Computed values

Q: What does r²SCAN+rVV10 give for the band of the antisymmetric N-C stretch of CH2 bonded to C and N (mixed with the rock of CH3 bonded to C; rock of CH2 bonded to C and N; one mode per cell) at the reacting site after the step O-H* + SiMe3(NEt2) → O-SiMe2(NEt2)* + CH4 on SiO2 (amorphous, surface OH: 4.1 nm⁻²) (cell covering 1.5 square nanometres) (remark: one small patch, and a learned potential made the glass; the product may have lower forms)?
A: The average length of the bonds undergoing the stretching vibration is 1.481 Å, the Cartesian spring constant between the bonded atoms along the internuclear axis is 16.4 eV/Å² and the band composition (share of the assigned motion) is 40 %.